According to r2SCAN+rVV10, RbTlCaCl6 in P312 has an effective mass of holes in the a–b plane of 13 mₑ and an effective mass of holes in the c direction of 18 mₑ.

At the r2SCAN+rVV10 level, Cs3H2I in P-3m1 shows an effective mass of holes in the a–b plane of 1.5 mₑ and an effective mass of holes in the c direction of 3.1 mₑ.

At the r2SCAN+rVV10 level, Ra2ZnP2 in Ibam shows an effective mass of holes in the c direction of 0.18 mₑ and an a-axis hole effective mass of 2.1 mₑ.

At the r2SCAN+rVV10 level, C7H8CdN4O5S in P2_1 shows an effective mass of holes in the b direction of 6.8 mₑ, a valence-band hole effective mass at an angle of 3° to the reciprocal axis a* of 20 mₑ and a hole mass 3° off the c-axis of 37 mₑ.

At the r2SCAN+rVV10 level, RbKNiH6 in P3m1 shows an effective mass of holes in the a–b plane of 3.1 mₑ and an effective mass of holes in the c direction of 1.1 mₑ.

According to r2SCAN+rVV10, CsRb2Ge2Cl7 in C2/m has an a-axis hole effective mass of 0.21 mₑ, an effective mass of holes in the b direction of 0.21 mₑ and a hole effective mass perpendicular to the ab plane of 25 mₑ.

At the r2SCAN+rVV10 level, C6H3O2NCl2 in P-1 shows an effective mass of holes in a direction inclined at 7° to [1−1−1] of 3.2 mₑ, an effective mass of holes in a direction inclined at 18° to [11−1] of 7.0 mₑ and an effective mass of holes in a direction inclined at 15° to [1−11] of 31 mₑ.

According to r2SCAN+rVV10, Ga4Te3 in Pnnm has an effective mass of holes in the b direction of 0.11 mₑ, an effective mass of holes in the c direction of 0.27 mₑ and an a-axis hole effective mass of 1.2 mₑ.